Computed values

Crystal & System & Method & Remark & Total electron-impact ionization cross section at 200 eV [Å²] & Total electron-impact ionization cross section at 500 eV [Å²] & Total electron-impact ionization cross section at 1000 eV [Å²] \\
\hline
gaseous ZrF2(OH)2 & name: difluorodihydroxozirconium & binary-encounter-Bethe (BEB) theory on Hartree-Fock orbitals with an ωB97M-V threshold & not checked against measurements; Hartree-Fock's electronic state may differ from DFT's & 7.85 & 5.10 & 3.22 \\
gaseous NH2 & name: amino radical & binary-encounter-Bethe (BEB) theory on Hartree-Fock orbitals with an ωB97M-V threshold & not checked against measurements & 2.03 & 1.23 & 0.751 \\
gaseous HfF4(NCMe) & name: (acetonitrile)tetrafluorohafnium & binary-encounter-Bethe (BEB) theory on Hartree-Fock orbitals with an ωB97M-V threshold & not checked against measurements; its ionization threshold is unsure; Hartree-Fock's electronic state may differ from DFT's & 11.0 & 7.14 & 4.51 \\
gaseous HfF4(OH2) & name: aquatetrafluorohafnium & binary-encounter-Bethe (BEB) theory on Hartree-Fock orbitals with an ωB97M-V threshold & not checked against measurements; its ionization threshold is unsure; Hartree-Fock's electronic state may differ from DFT's & 8.31 & 5.55 & 3.55 \\
gaseous LaF3 & name: lanthanum trifluoride & binary-encounter-Bethe (BEB) theory on Hartree-Fock orbitals with an ωB97M-V threshold & not checked against measurements; Hartree-Fock's electronic state may differ from DFT's & 6.72 & 4.38 & 2.77 \\
gaseous RhF4 & name: rhodium tetrafluoride & binary-encounter-Bethe (BEB) theory on Hartree-Fock orbitals with an ωB97M-V threshold & not checked against measurements; Hartree-Fock's electronic state may differ from DFT's & 6.75 & 4.62 & 2.98 \\
gaseous HfHF3 & name: trifluorohydridohafnium & binary-encounter-Bethe (BEB) theory on Hartree-Fock orbitals with an ωB97M-V threshold & not checked against measurements; Hartree-Fock's electronic state may differ from DFT's & 5.85 & 3.85 & 2.45 \\
gaseous CF3NF2 & name: pentafluoromethylamine & binary-encounter-Bethe (BEB) theory on Hartree-Fock orbitals with an ωB97M-V threshold & not checked against measurements & 6.96 & 4.77 & 3.08 \\
gaseous BrF4 & name: bromine tetrafluoride & binary-encounter-Bethe (BEB) theory on Hartree-Fock orbitals with an ωB97M-V threshold & not checked against measurements & 6.24 & 4.17 & 2.67 \\
gaseous CoF2Cl & name: chlorodifluorocobalt & binary-encounter-Bethe (BEB) theory on Hartree-Fock orbitals with an ωB97M-V threshold & not checked against measurements; Hartree-Fock's electronic state may differ from DFT's & 6.28 & 4.12 & 2.63 \\
gaseous CH3CF3 & name: 1,1,1-trifluoroethane & binary-encounter-Bethe (BEB) theory on Hartree-Fock orbitals with an ωB97M-V threshold & not checked against measurements & 6.14 & 4.02 & 2.55 \\
gaseous ZrF4(OH2) & name: aquatetrafluorozirconium & binary-encounter-Bethe (BEB) theory on Hartree-Fock orbitals with an ωB97M-V threshold & not checked against measurements; its ionization threshold is unsure; Hartree-Fock's electronic state may differ from DFT's & 8.39 & 5.60 & 3.58 \\
gaseous [AlF3]2 & name: aluminium trifluoride dimer & binary-encounter-Bethe (BEB) theory on Hartree-Fock orbitals with an ωB97M-V threshold & not checked against measurements; its ionization threshold is unsure & 8.49 & 5.72 & 3.67 \\
gaseous CdF2 & name: cadmium difluoride & binary-encounter-Bethe (BEB) theory on Hartree-Fock orbitals with an ωB97M-V threshold & not checked against measurements & 5.49 & 3.72 & 2.40 \\
gaseous SnF4(CO) & name: carbonyltetrafluorotin & binary-encounter-Bethe (BEB) theory on Hartree-Fock orbitals with an ωB97M-V threshold & not checked against measurements; its ionization threshold is unsure & 7.96 & 5.27 & 3.36 \\
gaseous GaF2Cl & name: chlorodifluorogallium & binary-encounter-Bethe (BEB) theory on Hartree-Fock orbitals with an ωB97M-V threshold & not checked against measurements & 6.19 & 4.09 & 2.63 \\
gaseous PO2(OH) & name: hydroxodioxophosphorus & binary-encounter-Bethe (BEB) theory on Hartree-Fock orbitals with an ωB97M-V threshold & not checked against measurements & 5.69 & 3.59 & 2.24 \\
gaseous CH2F2 & name: difluoromethane & binary-encounter-Bethe (BEB) theory on Hartree-Fock orbitals with an ωB97M-V threshold & not checked against measurements; its ionization threshold is unsure & 3.88 & 2.55 & 1.62 \\
gaseous FeF3 & name: iron trifluoride & binary-encounter-Bethe (BEB) theory on Hartree-Fock orbitals with an ωB97M-V threshold & not checked against measurements; Hartree-Fock's electronic state may differ from DFT's & 5.37 & 3.72 & 2.42 \\
gaseous TiF2Cl2 & name: dichlorodifluorotitanium & binary-encounter-Bethe (BEB) theory on Hartree-Fock orbitals with an ωB97M-V threshold & not checked against measurements; Hartree-Fock's electronic state may differ from DFT's & 8.41 & 5.21 & 3.24 \\
gaseous i-C3F7CN & name: heptafluoroisobutyronitrile & binary-encounter-Bethe (BEB) theory on Hartree-Fock orbitals with an ωB97M-V threshold & not checked against measurements & 11.6 & 7.79 & 5.00 \\
gaseous CO & name: carbon monoxide & binary-encounter-Bethe (BEB) theory on Hartree-Fock orbitals with an ωB97M-V threshold & not checked against measurements & 2.28 & 1.44 & 0.897 \\
gaseous C2HF5 & name: pentafluoroethane & binary-encounter-Bethe (BEB) theory on Hartree-Fock orbitals with an ωB97M-V threshold & not checked against measurements; its ionization threshold is unsure & 7.21 & 4.90 & 3.16 \\
gaseous HCl & name: hydrogen chloride & binary-encounter-Bethe (BEB) theory on Hartree-Fock orbitals with an ωB97M-V threshold & not checked against measurements & 2.76 & 1.58 & 0.943 \\
gaseous OsF5 & name: osmium pentafluoride & binary-encounter-Bethe (BEB) theory on Hartree-Fock orbitals with an ωB97M-V threshold & not checked against measurements; Hartree-Fock's electronic state may differ from DFT's & 7.71 & 5.26 & 3.40 \\
gaseous CF3OH & name: trifluoromethanol & binary-encounter-Bethe (BEB) theory on Hartree-Fock orbitals with an ωB97M-V threshold & not checked against measurements & 5.43 & 3.67 & 2.36 \\
gaseous PO2Cl & name: chlorodioxophosphorus & binary-encounter-Bethe (BEB) theory on Hartree-Fock orbitals with an ωB97M-V threshold & not checked against measurements & 6.21 & 3.80 & 2.34 \\
gaseous BF3(NH3) & name: amminetrifluoroboron & binary-encounter-Bethe (BEB) theory on Hartree-Fock orbitals with an ωB97M-V threshold & not checked against measurements; its ionization threshold is unsure & 6.34 & 4.17 & 2.65 \\
gaseous SiMeF3 & name: trifluoro(methyl)silane & binary-encounter-Bethe (BEB) theory on Hartree-Fock orbitals with an ωB97M-V threshold & not checked against measurements & 6.60 & 4.25 & 2.68 \\
gaseous CrO3 & name: chromium trioxide & binary-encounter-Bethe (BEB) theory on Hartree-Fock orbitals with an ωB97M-V threshold & not checked against measurements; its ionization threshold is unsure; Hartree-Fock's electronic state may differ from DFT's & 5.91 & 3.86 & 2.45 \\
gaseous S2F10 & name: disulfur decafluoride & binary-encounter-Bethe (BEB) theory on Hartree-Fock orbitals with an ωB97M-V threshold & not checked against measurements; its ionization threshold is unsure & 12.5 & 8.62 & 5.58 \\
gaseous ZrF2Cl2 & name: dichlorodifluorozirconium & binary-encounter-Bethe (BEB) theory on Hartree-Fock orbitals with an ωB97M-V threshold & not checked against measurements; Hartree-Fock's electronic state may differ from DFT's & 8.92 & 5.49 & 3.40 \\